{"compound": "cubic Sr2BaCs", "space_group": "Fm-3m", "method": "r²SCAN+rVV10", "highest Drude plasma frequency along any direction [eV]": 1.60}
{"compound": "Au2Bi3", "space_group": "P63/mmc", "method": "r²SCAN+rVV10", "highest Drude plasma frequency along any direction [eV]": 6.99}